With rev-vdW-DF2, we obtain for the (110) surface of PdZn5 (space group Amm2) (3.5 Å film) an E_vac − E_F of 4.48 eV.
Calculations on a (100) slab of Pt4NiCu5 (thickness: approx. 13 Å, indexing: ordered cell, substitution: Ag for outermost Cu) with DFT-PBEsol yield an E_vac − E_F of 4.83 eV.
Calculations on the PdTeSe(010) surface (space group P2_1/m) (9.8 Å thick) with HSE12s yield an E_vac − E_F of 4.85 eV.
Calculations on the InTeS2(11-20) surface (space group R-3m) (5.7 Å thick) with DFT (r2SCAN) yield an E_vac − E_F of 4.44 eV.
Calculations on the Zr2AlC(11-20) surface (space group R-3m) (8.2 Å thick) with HSEsol yield an E_vac − E_F of 3.00 eV.
With hybrid DFT (HSE06), we obtain for the Ni2CuAl4(010) surface (space group Amm2) (4.1 Å thick) an E_vac − E_F of 4.34 eV.
Calculations on the (101) surface of Ag3Cu2 (space group P4/nmm) (8.4 Å film) with AM05 yield an E_vac − E_F of 4.13 eV.
With hybrid DFT (HSE06), we obtain for the HfPdZn4(110) surface (space group P4/mmm) (10.6 Å thick) an E_vac − E_F of 4.28 eV.
With DFT (LDA), we obtain for a sheet of GeSeTe (space group C2/m) (2 layers) an E_vac − E_F of 4.90 eV.
With hybrid DFT (HSE06), we obtain for the Sc3RhIn3Sn2(10-10) surface (space group P-62m) (6.3 Å thick) an E_vac − E_F of 4.09 eV.
With DFT (r2SCAN), we obtain for a (101) film of Ti2Ni (about 14 Å thick ({310} on the underlying cubic axes), with Sc for the outermost Ti) an E_vac − E_F of 2.76 eV.
With optB88-vdW, we obtain for the Rh3GeBi2(100) surface (space group Cmc2_1) (11.6 Å thick) an E_vac − E_F of 4.46 eV.
Calculations on the (100) surface of YbAu3 (space group Pmmn) (9.9 Å film) with hybrid DFT (HSE06) yield an E_vac − E_F of 3.94 eV.
With DFT-PBEsol, we obtain for a (001) film of CaPtH4 (about 10 Å thick (on the ordered crystal's own axes), with Cl for the outermost H) (remark: doubtful) an E_vac − E_F of 4.18 eV.
Calculations on the NbNi2Al(110) surface (space group P4/mmm) (9.8 Å thick) with DFT (r2SCAN) yield an E_vac − E_F of 4.38 eV.
Calculations on a (101) slab of TaAl6 (around 8 Å thick, {771} surface in the parent cubic setting) with hybrid DFT (HSE06) yield an E_vac − E_F of 3.98 eV.
Calculations on the Nb4GaGe(101) surface (space group P4/mcc) (10.0 Å thick) with DFT-PBEsol yield an E_vac − E_F of 4.01 eV.
With vdW-DF-C09, we obtain for the Rh3Sn4(10-11) surface (space group R-3m) (10.5 Å thick) an E_vac − E_F of 4.20 eV.
Calculations on the monoclinic V6C5(110) surface (space group C2/m) (12.5 Å thick) with DFT (r2SCAN) yield an E_vac − E_F of 3.37 eV.
With SCAN+rVV10, we obtain for the Sc3Pt2(10-10) surface (space group P-3m1) (11.8 Å thick) an E_vac − E_F of 3.91 eV.
With HISS, we obtain for the (100) surface of Y2GaSi2 (space group Immm) (4.0 Å film) an E_vac − E_F of 3.34 eV.
With DFT (LDA), we obtain for the (001) surface of Ti3V2N4 (space group C2/m) (12.4 Å film) an E_vac − E_F of 4.04 eV.
With hybrid DFT (HSE06), we obtain for the VNiSi(100) surface (space group Pnma) (11.8 Å thick) an E_vac − E_F of 4.80 eV.
With rev-vdW-DF2, we obtain for the TaNb2C2(11-20) surface (space group R-3m) (6.3 Å thick) an E_vac − E_F of 3.78 eV.